DFT results

compound & theory & remark & result \\
\hline
Ta2C(0001) [P-3m1]/HfO2(101) [P42/nmc] interface & r2SCAN+rVV10 with HSE06 band edges & this method failed a lab check: a barrier's change between two metals on one substrate & n-type Schottky barrier height 2.06 eV; p-type Schottky barrier height 4.25 eV \\
ZrO2(111) [Fm-3m] deposited on SnS2(0001) [P-3m1], lattice match 2 & r2SCAN+rVV10 with HSE06 band edges & - & ΔE_v (film relative to the substrate) -0.356 eV; ΔE_c (film relative to the substrate) 2.36 eV \\
WP2(010) [Cmc21] on a TaB2(10-11) [P6/mmm] substrate & r2SCAN+rVV10 & - & work of separation (WoS) 1.43 J/m^2; shortest nearest-neighbour distance across the interface 1.94 angstrom; work function of the film minus that of the substrate 0.569 eV \\
Co(0001) on SrO(110) (rock salt structure) & r2SCAN+rVV10 & this method failed a lab check: a work of adhesion's change between two substrates & interfacial cleavage energy 1.55 J/m^2; metal–substrate work of adhesion W_a (not exceeding 2σ_metal) 1.55 J/m^2; Young–Dupré contact angle 113 ° \\
SrPd5(0001) [P6/mmm]/CaF2(110) [Fm-3m] interface & r2SCAN+rVV10 with HSE06 band edges & this method failed a lab check: a barrier's change between two metals on one substrate & n-type Schottky barrier height 3.18 eV; p-type Schottky barrier height 6.31 eV \\
Ru(10-10) [P63/mmc] on a TiB(001) [Pnma] substrate & r2SCAN+rVV10 & - & work of separation (WoS) 5.30 J/m^2; shortest nearest-neighbour distance across the interface 2.12 angstrom; work function of the film minus that of the substrate 1.25 eV \\
InP(110) [F-43m] on a P2O5(100) [Pnma] substrate & r2SCAN+rVV10 & - & work of separation (WoS) 0.187 J/m^2; shortest nearest-neighbour distance across the interface 2.46 angstrom; interface dipole Δ 0.154 eV \\
Pmn21 Ag3AsS4(010) on C2/c LuNbO4(22-1) & r2SCAN+rVV10 & - & work of separation (WoS) 0.729 J/m^2; shortest nearest-neighbour distance across the interface 2.31 angstrom; interface dipole Δ 0.00538 eV \\
Ga2O3(0001) [R-3c] on a SrGeTeO6(0001) [P312] substrate & r2SCAN+rVV10 & - & work of separation (WoS) 1.10 J/m^2; shortest nearest-neighbour distance across the interface 1.96 angstrom; interface dipole Δ 2.45 eV \\
TaN(100) [Fm-3m] on a HfO2(001) [P42/nmc] substrate & r2SCAN+rVV10 & this method failed a lab check: work of separation & work of separation (WoS) 2.30 J/m^2 \\
LaGa2(10-12) [P6/mmm]/Cu2ZnSiTe4(001) [I-42m] interface & r2SCAN+rVV10 with HSE06 band edges & this method failed a lab check: a barrier's change between two metals on one substrate & n-type Schottky barrier height 0.407 eV; p-type Schottky barrier height 0.472 eV \\
junction between InxGa1−xP (x = 0.5) and In0.5Al0.125Ga0.375As0.625P0.375 on GaAs(001) & HSE06 with spin–orbit coupling & - & ΔE_c (second layer relative to the first layer) -0.232 eV; ΔE_v (first layer relative to the second layer) -0.373 eV; theoretical band gap of the first layer 1.94 eV; theoretical band gap of the second layer 1.34 eV \\